vacant O site with 2 additional H near the a-SiO2/a-InGaZnO4 interface (model #2), 0.5 Å into the amorphous InGaZnO4 from interface 2
functional: r²SCAN
remark: one site in one model; the defect moves or rebonds away from this site; a lower structure may be missing; a nearby site is lower; a lower state of another sort isn't counted; not checked against measurements
binding energy (positive if bound) relative to 2 free H atoms (charge +2 before and after): 4.77 eV

O-deficient site (V_O) with 2 H added, close to the a-Al2O3/a-InGaZn4O7 interface, 5.2 Å into the amorphous Al2O3 from interface 1
functional: r²SCAN
remark: one site in one model; a nearby site is lower; a lower state of another sort isn't counted; includes a wider rearrangement of the stack; a lower structure may be missing; the passivant doesn't stay bonded at the defect; an unsure charge correction; not checked against measurements
binding energy (positive if bound) relative to 2 free H atoms (Fermi level at the VBM of amorphous InGaZn4O7): 7.57 eV
binding energy (positive if bound) relative to 2 free H atoms (Fermi level at mid-gap of amorphous InGaZn4O7): 6.25 eV
binding energy (positive if bound) relative to 2 free H atoms (Fermi level at the CBM of amorphous InGaZn4O7): 4.93 eV

O-deficient site (V_O) with 2 H added, close to the a-HfO2/a-InGa3Zn2O8 interface, 5.8 Å into the amorphous HfO2 from interface 1
functional: HISS
remark: one site in one model; a lower structure may be missing; the passivant doesn't stay bonded at the defect; not checked against measurements
binding energy (positive if bound) relative to 2 free H atoms (Fermi level at the VBM of amorphous InGa3Zn2O8): 12.29 eV
binding energy (positive if bound) relative to 2 free H atoms (Fermi level at mid-gap of amorphous InGa3Zn2O8): 8.48 eV

O-deficient site (V_O) with 2 H added, close to the a-Al2O3/a-InGaZnO4 interface, 1.5 Å into the amorphous InGaZnO4 from interface 1
functional: r²SCAN
remark: one site in one model; a nearby site is lower; a lower state of another sort isn't counted; a lower structure may be missing; not checked against measurements
binding energy (positive if bound) relative to 2 free H atoms (charge +2 before and after): 5.83 eV